Simulation summary

Within HSE06 at r2SCAN's lattice, Sn on Ga's site next to interstitial H in wurtzite GaN (space group P63mc) (charge 0, Cs symmetry) is found to have a H–Sn bond length at the defect (72-site supercell, single k-point) of 1.825 Å.